1. GaAs in F-43m, no. 216, N_As at the As core of the Lomer edge dislocation, Burgers vector 1/2⟨110⟩, line along ⟨110⟩, glide plane (001), core structure: 5/7 ring, one defect per 16.0 Å of line: r2SCAN (remark: the crystal between the cell's cores is strongly sheared) distance between nitrogen and its closest atom in the bulk, charge 0 2.07 Å, q_Löwdin(N), bulk, defect charge 0 -0.71 e, ΔV_rel (bulk, q = 0) -29.3 Å3
2. SiC in P6₃mc, no. 186, N_C at a 90° C-core Shockley partial on the (0001) basal plane, 4H polytype, Burgers vector 1/3⟨1-100⟩, line along ⟨11-20⟩, glide plane (0001), core structure: glide set, with the double-period reconstruction, one defect per 12.3 Å of line: r2SCAN distance between nitrogen and its closest atom in the bulk, charge +1 1.91 Å, q_Löwdin(N), bulk, defect charge +1 -0.87 e
3. Co in P63/mmc, interstitial N at the basal ⟨a⟩ edge dislocation, Burgers vector 1/3⟨11-20⟩, line along ⟨1-100⟩, glide plane (0001), one defect per 8.7 Å of line: RPBE shortest interatomic distance to N at the core 1.86 Å, Löwdin atomic charge of N at the dislocation core -0.94 e, Hirshfeld moment on the N atom at the dislocation core 0.01 μ_B, core-centre distance of the minimum-energy site 3.7 Å, excess Voronoi volume of its most stable site in the clean dislocation core 5.1 %
4. Al in Fm-3m, interstitial N at the 1/2⟨110⟩ edge dislocation, Burgers vector 1/2⟨110⟩, line along ⟨112⟩, glide plane (111), one defect per 9.8 Å of line: PBEsol shortest interatomic distance to N at the core 1.89 Å, Löwdin atomic charge of N at the dislocation core -0.91 e, core-centre distance of the minimum-energy site 2.7 Å, excess Voronoi volume of its most stable site in the clean dislocation core 5.7 %
5. ZnO in P6₃mc, no. 186, O-site N at a c-type TSD, Burgers vector [0001], line along [0001], lowest core structure found, one defect per 10.4 Å of line: r2SCAN shortest interatomic distance to N at the core in charge state +2 1.37 Å, Löwdin atomic charge of N at the dislocation core (defect charge state +2) -0.64 e, Hirshfeld μ(N), core site, charge state +2 0.62 μ_B, distance from the dislocation core center to the most stable site, q = +2 0.4 Å, excess Voronoi volume of its most stable site in the clean dislocation core, for charge state +2 -3.3 %
6. Si in Fd-3m, no. 227, N dopant on the Si lattice site at the Shockley partial with 30° between its line and Burgers vector, Burgers vector 1/6⟨112⟩, line along ⟨110⟩, glide plane (111), core structure: glide set, with its core atoms paired along the line, one defect per 15.4 Å of line: r2SCAN shortest interatomic distance to N at the core in charge state 0 1.82 Å, Löwdin atomic charge of N at the dislocation core (defect charge state 0) -0.88 e, Hirshfeld μ(N), core site, charge state 0 0.01 μ_B, distance from the dislocation core center to the most stable site, q = 0 0.8 Å, excess Voronoi volume of its most stable site in the clean dislocation core, for charge state 0 1.9 %